Computed values

Calculations on a polar tetragonal (P4mm) KNbO3(001) slab between the (001) faces of two short-circuited vanadium electrodes (NbO2-terminated film of 17 cation planes, bcc V electrodes coherently strained to the film, sharp interfaces, monodomain) with RPBE on r2SCAN+rVV10 geometries (remark: the same calculation in HSE06 missed its lab check; the electrode is strained by up to 5.8%; sensitive to spin; carriers spilled into the film in r2SCAN+rVV10, so barriers and fields reflect a pinned band edge, not the interface) yield an electron barrier Φe at the interface with negative bound polarization charge of 0.38 eV, an electron barrier height for polarization directed toward the interface of -0.33 eV, a hole Schottky barrier height with polarization pointing away from the interface of 1.26 eV and a Schottky barrier for holes ΦBp (P toward the contact) of 1.97 eV. Calculations on Cl on Se's site in monoclinic As2Se3 (space group P21/c) (on the 4e site with 2 As neighbours at a mean 2.41 Å, with the pure elements as reservoirs) with HSE06 (remark: not checked against measurements) yield a formation energy with the Fermi level at midgap of 0.20 eV, a most stable charge state with the Fermi level at midgap of 1 e, a formation energy (charge +1, Fermi level at VBM) of -0.83 eV, a formation energy (charge 0, Fermi level at VBM) of 0.25 eV and a formation energy (charge -1, Fermi level at VBM) of 1.91 eV. With PBEsol (partly with r2SCAN force constants) + T-matrix and Boltzmann transport, we obtain for the Ru(C) defect in 4H-SiC (4H, C(k) site, neutral charge state, defect concentration 1×10²⁰ cm⁻³, directionally averaged) (remark: the same calculation in r2SCAN missed its lab check; from a small supercell, whose images affect the defect strongly) a κ_lat at 300 K with the defects modeled as pure mass disorder of 160 W/(m K) and a lattice thermal conductivity at 300 K with defect scattering from force-constant changes only of 206 W/(m K). Calculations on C substituting for Ge at the I3-type (T2) stacking fault on the (0001) plane of Ge (space group #194) (in the q = 0 charge state) with r2SCAN (VASP) yield a relaxation volume at a bulk-like site far from the fault plane of -26.4 Å³. Calculations on Gd/F co-substituted anatase TiO2 with 1 Gd on the Ti sublattice and 1 F on the O sublattice per 8 f.u. (lowest-energy config. found, stress = 0, SG Cm) with r2SCAN+rVV10 (remark: not checked against measurements) yield an average Ti bond length of 1.937 Å, an effective coordination number (ECoN) of Ti of 5.8, an average Gd bond length of 2.247 Å and an effective coordination number (ECoN) of Gd of 5.7. Calculations on the band of the torsion of NH3 bonded to Al (mixed with the motion of the slab's own bonds; one mode per cell) on AlN(0001) with NH2 and NH3 coadsorbed in a 3:1 ratio and occupying all top-layer Al sites (A_cell = 1.0 nm²) with PBEsol (remark: not checked against measurements; the slab has an unscreened polarization field) yield an absolute IR intensity A per cell (E-field perpendicular to the surface) of 9.9 km/mol. Calculations on an N atom (in C6H20GeHfN3O3; bonded to 2 C and Hf; one of 3 alike) of the adsorbed product of the step Ge-O-H* + Hf(NMe2)4 → Ge-O-Hf(NMe2)3* + HNMe2 (earlier: GeCl4 binds at O-H and loses Cl as HCl, then H2O replaces the grafted group's Cl with OH, releasing HCl (three times)) on α-cristobalite SiO2(101) with 4.9 Q³ silanols/nm² (surface coverage 0.61 nm⁻²) with r2SCAN ΔSCF on r2SCAN+rVV10 geometries (remark: not checked against measurements; the product may have lower forms) yield a N 1s BE shift from N attached to 2 C and one Hf in TDMAHf vapor of -0.06 eV, an initial-state contribution to the N 1s core-level shift relative to N bonded to 2 C and Hf in gas-phase Hf(NMe2)4 of 0.45 eV and a part of the N 1s core-level shift arising from screening of the core hole, referenced to N bonded to 2 C and Hf in tetrakis(dimethylamino)hafnium vapor of -0.51 eV. With DLPNO-CCSD(T)/CBS//B3LYP-D4 plus ωB97M-V/SMD solvation, we obtain for the aqueous cleavage of the B-O bond of B(OH)2-OH by H2O2 (keeping its O-O bond) (3 extra explicit H2O, [etchant] = 1 M, associative pathway) (remark: this method missed its lab check) a Gibbs free energy barrier at 25 °C (largest rise from the reactants or any preceding minimum) of 69.4 kJ/mol and a per-bond log10 TST rate (rate in s⁻¹) for 1 M etchant at T = 25 °C of 0.6. Calculations on Gd–Ga co-doped polar o-phase ZrO2 (Pca2_1) with Gd on 6.25% and Ga on 6.25% of cation sites, compensated by vacancies on 3.12% of O sites (σ = 0, Zr28Gd2Ga2O62 SQS (one configuration), monodomain, direction 1 = longest axis, direction 3 = +P defined from the fluorite structure) with r2SCAN+rVV10 (remark: not checked against measurements; functionals disagree widely) yield an e33 piezoelectric coefficient of -0.99 C/m². Calculations on missing O atom near the interface of amorphous Al2O3 with amorphous InGa3Zn2O8 (at a depth of 4.9 Å in amorphous InGa3Zn2O8 from interface 1) with r2SCAN (remark: one site in one model; one charge is only metastable; the glass itself may hold the carrier; a lower structure may be missing; the same calculation in HSE06 missed its lab check) yield a thermodynamic transition level ε(+2/+1) relative to the valence band maximum of amorphous InGa3Zn2O8 of 1.76 eV and a thermodynamic transition level ε(+2/0) relative to the valence band maximum of amorphous InGa3Zn2O8 of 1.79 eV. Calculations on polar orthorhombic (Pca21) Hf0.5Zr0.5O2 with Sc on 6.25% of the cation sites and compensating vacancies on 1.56% of the O sites (stress-free, one quasi-random Hf15Zr15Sc2O63 cell, single domain, axis 1 the long one and 3 along the polarization as counted from fluorite) with HSE06 (remark: not checked against measurements) yield an elastic modulus C44 of 87 GPa, an elastic modulus C55 of 80 GPa and an elastic modulus C66 of 117 GPa. Calculations on the scission of the Si-N bond of SiF3-NHSiH3 (a Si3N4 model cluster) by HF2⁻ in aqueous solution (3 extra explicit H2O, [etchant] = 1 M, associative pathway) with DLPNO-CCSD(T)/CBS//B3LYP-D4 plus ωB97M-V/SMD solvation (remark: this method missed its lab check) yield a Gibbs energy ΔG of the post-reactive complex relative to the reactants at infinite separation (25 °C) of -76.5 kJ/mol. With r2SCAN+rVV10//rev-vdW-DF2, we obtain for C2H4_ad → 2 CH2_ad on Ru(10-11) (remark: the same calculation in rev-vdW-DF2 missed its lab check) an Ea from the adsorbed reactant of 0.87 eV and an energy of the activated complex relative to the reactant in the gas phase of -1.04 eV. Calculations on the gas-phase abstraction Rh(Me-amd)(CO)2 + H → Rh(CH3NC(CH3)NCH2)(CO)2 + H2 (Me-amd: N,N'-dimethylacetamidinate) with ωB97X-D3(BJ) yield a r(C–H) of the reacting bond in the first reactant of 1.10 Å, a BO_Mayer(C–H) of the reacting bond in reactant 1 of 0.96, an atomic charge of Rh in the first reactant from Hirshfeld population analysis of 0.22 e and a Hirshfeld partial charge on C at the reaction center of the first reactant of -0.07 e. With optB88-vdW//rev-vdW-DF2, we obtain for the reaction Ti(HCl)(NH2)* → Ti(NH2)* + HCl* on N/Ti-terminated TiN(100) (remark: the same calculation in rev-vdW-DF2 missed its lab check; freeing the products takes more than this barrier; a reactant or product has no intact minimum) an Ea from the adsorbed reactant of 0.43 eV. Calculations on t-phase ZrO2 (P42/nmc) with 3.12% Ba (cation-site basis) and 1.56% compensating O vacancies (O-site basis) (in-plane lattice fixed to the polar phase's (111) plane at +3% biaxial strain, most stable orientation of this phase, one Zr31BaO63 special quasirandom structure) with r2SCAN+rVV10 (remark: the tetragonal cell is distorted, and is tetragonal only on average) yield a volume per cation of 35.03 Å³ and a mean biaxial stress (tension positive) of 4.2 GPa. With RPBE, we obtain for off-center O_Au in Au-Al compound AuAl (space group #11) (Au 2e site, nearest neighbor Al at 2.59 Å, β = 92°) (remark: not checked against measurements) a formation energy relative to the most stable O site in the extreme Au-rich limit, where a native defect has zero formation energy of 0.00 eV, a formation energy relative to the most stable O site in the extreme Al-rich limit, where a native defect has zero formation energy of 0.00 eV and a formation energy relative to the most stable O site, at the midpoint of the chemical potential range of 0.00 eV. Calculations on an O atom (bonded to 3 Al at 1.79 to 1.81 Å; 2.8 Å from the defect's centre; 1.5 Å into the amorphous Al2O3 from the interface) at an O vacancy with added N (charge -1; 0.1 Å into the amorphous InGaZnO4 from the interface) in a stack of a-Al2O3/a-InGaZnO4 stack with PBEsol ΔSCF on HSE06 geometries (remark: atoms' shifts narrowly missed their lab check; one small model of the interface; includes a wider rearrangement of the stack; the band offset between the layers probably has the wrong sign) yield an O 1s chemical shift from the average binding energy in the bulk-like region of the amorphous InGaZnO4 in the absence of the defect of 0.81 eV, an oxygen 1s chemical shift excluding final-state screening, referred to the average photoemission line inside the amorphous InGaZnO4 film without the defect of -0.47 eV and an O 1s binding energy shift arising from final-state effects, relative to the average line inside the amorphous InGaZnO4 in the absence of the defect of 1.28 eV. With r2SCAN+rVV10//rev-vdW-DF2, we obtain for the dissociation of adsorbed CH3CH into adsorbed CH2CH and H on Mo(321) (remark: not checked against measurements) a reaction energy at infinite separation of the adsorbed species of -0.93 eV. With DD-RSH-CAM + a hydrogenic model with r2SCAN's band mass, we obtain for the Cu(i) defect in ZB InAs (remark: a lower state may be missing; spin-orbit coupling matters here, and is left out; less sure for a partly filled d or f shell; this method missed its lab check) a donor level (+1/0) above Ev of 0.53 eV and a donor level (+1/0) below Ec of 0.00 eV. Calculations on NH2 adsorbate on a clean MgO(100) substrate (molecular adsorption, coverage 0.71 nm⁻²) with ωB97M-V//r2SCAN+rVV10 (remark: not checked against measurements) yield an energy of adsorption, negative when adsorption is favorable of -0.52 eV. Calculations on the wet-etch step in which aqueous OH⁻ breaks the Zr-O bond of the ZrO2 cluster model Zr(OH)2F-OZr(OH)3 (hydrolytic pathway, 1 M etchant, 3 added explicit waters) with PBE0-D3(BJ)/SMD//B3LYP-D4 (remark: this method missed its lab check; includes the metal's uptake of water; the metal may hold too few waters; forms with a further bridge, which can be much lower, were left out) yield a Gibbs free energy of association of the separated reactants into the reactant complex at 25 °C of -80.2 kJ/mol, a transition-state Gibbs energy with respect to the separated reactants (Zr–O scission, 25 °C) of -34.0 kJ/mol and a Gibbs energy ΔG of the post-reactive complex relative to the reactants at infinite separation (25 °C) of -64.9 kJ/mol. With r2SCAN+rVV10, we obtain for an isolated slab with 5 metal-atom layers built from bulk P42/nmc Hf0.5Zr0.5O2 in the (101) orientation (indices defined for lattice constants 3.6, 3.6, 5.2 Å, hafnium and zirconium occupying alternate planes, double-sided adsorption with 1 NH3 per side in a 45 Å² cell) (remark: not checked against measurements; it may have no barrier to the lower form; only metastable) a specific surface energy (mean of both faces, relative to the crystal and free NH3 at 0 K) of 1.02 J/m2, a formation energy relative to monoclinic P21/c bulk and gas-phase NH3 at 0 K of 380.8 meV per cation, a ΔE_ads per NH3 vs. the bare slab (exothermic if negative) of -1.382 eV and a relative energy (vs. this slab's lowest-energy structure found) of 17 meV per cation. Calculations on CH3NC(CH3)NCH2 adsorbed on the Ni/Si-terminated NiSi(111) surface with RPBE//rev-vdW-DF2 (remark: the same calculation in rev-vdW-DF2 missed its lab check on binding energies) yield a Gibbs free energy change on adsorption (harmonic) at 200 °C and 10 Pa of -0.27 eV, a Gibbs free energy change on adsorption (harmonic) at 300 °C and 10 Pa of 0.05 eV and a Gibbs free energy change on adsorption (harmonic) at 400 °C and 10 Pa of 0.37 eV. With r2SCAN, we obtain for an adsorbed Ca atom on Ca/Si-terminated CaSi(001) (CrB structure) (bulk-terminated surface) (remark: not checked against measurements; uses lower magnetic states in which it wasn't relaxed; this ideal face wouldn't be stable in equilibrium) a ν0 along [100] from the Vineyard formula of 3.8 THz and a modulus of the imaginary normal-mode frequency at the saddle-point configuration, jump along [100] of 1.2 THz. With r2SCAN, we obtain for a Ga atom (bonded to 4 O; 3.42 Å from the defect) at an O vacancy holding one H (charge +1; as H on metal; the missing O was bonded to 2 In and 1 Zn; nearest metals In at 2.1 Å, In at 2.1 Å, Zn at 2.3 Å, Ga at 2.9 Å and Zn at 3.1 Å) in amorphous-phase InGaZnO4 (remark: not checked against measurements; a learned potential made the glass; the structure isn't a minimum in HSE06; without the cell's charged background, about 0.2 eV higher per unit of positive charge; with the core hole its sign may differ) an initial-state Ga 1s binding energy relative to the average for gallium in the defect-free film of 0.56 eV and a Ga 1s binding energy shift in the initial-state approximation, relative to the same atom without the defect of 0.00 eV. With r2SCAN+rVV10//rev-vdW-DF2, we obtain for the reaction 6 Al(CH3)3(g) + 1/2 [ScI3]2(g) → Al3Sc(s) + 3 AlI(g) + 18 CH3(g) (remark: this method missed its lab check, putting depositions too far uphill) an electronic reaction energy ΔEr of 35.04 eV, a ΔG_rxn (200 °C, each gas at 1 bar) of 24.16 eV, a ΔG_rxn (300 °C, each gas at 1 bar) of 22.24 eV and a ΔG_rxn (400 °C, each gas at 1 bar) of 20.34 eV. With r2SCAN+rVV10, we obtain for SiMeCl3 adsorbed on hydroxylated α-Al2O3(0001), with 15.3 bridging OH per nm² (molecular adsorption, coverage 0.73 nm⁻²) a Bader charge on the adsorbate (net, positive for electron loss) of 0.01 e and a vacuum level shift upon adsorption of 0.21 eV. With rev-vdW-DF2//r2SCAN+rVV10, we obtain for a full inhibitor layer of CF3COOH (bound by CF3COOH + NH2* → C2O2F3* + NH3) on a-Si3N4 surface bearing 4.3 NH2 groups and 4.3 NH groups per nm² (grafting density 3.4 molecules/nm², 1.16 nm² simulation cell) (remark: r2SCAN+rVV10 missed its lab check on layers' densities and losses; one patch of a glass that a learned potential made; the slab has a lower form) a total reaction energy of the layer divided by its number of molecules of -0.56 eV and a reaction energy of putting back the most weakly held molecule of -0.30 eV. With HSE06 on r2SCAN geometries, we obtain for Co migration by the vacancy mechanism in V2N (space group P-31m) (on V's site, paired with a vacancy of V) (remark: not checked against measurements; a lower path may be missing; a hybrid on so coarse a k-mesh is unreliable in a metal; activation energies built on it missed their lab check) a barrier to migration parallel to the (001) plane of 2.39 eV. Calculations on gaseous Hf(SiCl3)Cl3 with ωB97X-D3(BJ) yield a magnitude of the dipole moment of 1.22 D. With CCSD(T)//ωB97X-D3(BJ), we obtain for the gas-phase ion-pair formation e⁻ + SiMeI → SiI⁺ + CH3⁻ + e⁻ (remark: not checked against measurements) a thermochemical threshold at 0 K of 10.12 eV.